Nb2Se (space group P4/ncc) was studied in r²SCAN+rVV10, where its density equals 7.38 g/cm³, its energy above competing phases equals 23 meV/atom, its cohesive energy equals 6.03 eV/atom and its states at Fermi level equals 0.71 per eV per atom.